Computed values

HSE gives V_Ba in TaLaBa2O6 [P2_1/c, no. 14] a (0/2-) level relative to the valence band maximum of 1.02 eV and a (0/2-) level's depth below the conduction band minimum of 4.08 eV. r2SCAN+rVV10 with HSE06 band edges predicts that H_i in Ba4SeS3 [Cmmm, no. 65] has a (+/-) level relative to the valence band maximum of 1.93 eV and a (+/-) level's depth below the conduction band minimum of 1.06 eV. HSE predicts that Si on Se's site in Mg2SiSe4 [Pnma] (site 8d at 0.17 0.52 0.25) (remark: further charges may be stable) has a (4+/2+) level relative to the valence band maximum of 0.14 eV, a (4+/2+) level's depth below the conduction band minimum of 2.93 eV, a (2+/+) level relative to the valence band maximum of 1.20 eV, a (2+/+) level's depth below the conduction band minimum of 1.87 eV, a (+/0) level relative to the valence band maximum of 1.38 eV and a (+/0) level's depth below the conduction band minimum of 1.69 eV. DD-RSH-CAM gives In on Cd's site in Mg2Cd3TeS4 [I-4m2] (site 4e at 0 0 0.19) (remark: further charges may be stable) a (+/-) level relative to the valence band maximum of 2.22 eV and a (+/-) level's depth below the conduction band minimum of 0.09 eV.